First-principles data

formula & space group & theory & theoretical band gap [eV] \\
\hline
W$_4$Ni & Fmmm & PBEsol & 0.00 \\